Calculations on Ag replacing Cu (Ag_{Cu}) in CuAl2 (space group I4/mcm) with RPBE (remark: not checked against measurements) yield a formation energy relative to the most stable Ag site in the extreme Cu-rich limit, where a native defect has zero formation energy of 0.72 eV, a formation energy relative to the most stable Ag site in the extreme Al-rich limit, where a native defect has zero formation energy of 0.00 eV and a formation energy relative to the most stable Ag site, at the midpoint of the chemical potential range of 0.15 eV.
Calculations on Ag replacing Mo (Ag_{Mo}) in MoSi2 (space group I4/mmm) with GGA-PBEsol (remark: not checked against measurements) yield a formation energy relative to the most stable Ag site in the extreme Mo-rich limit, where a native defect has zero formation energy of 4.93 eV, a formation energy relative to the most stable Ag site in the extreme Si-rich limit, where a native defect has zero formation energy of 0.00 eV and a formation energy relative to the most stable Ag site, at the midpoint of the chemical potential range of 0.61 eV.
Calculations on Ag on Co's site in CoSi (space group P213) with r2SCAN meta-GGA (remark: not checked against measurements) yield a formation energy relative to the most stable Ag site in the extreme Co-rich limit, where a native defect has zero formation energy of 1.60 eV, a formation energy relative to the most stable Ag site in the extreme Si-rich limit, where a native defect has zero formation energy of 0.00 eV and a formation energy relative to the most stable Ag site, at the midpoint of the chemical potential range of 0.00 eV.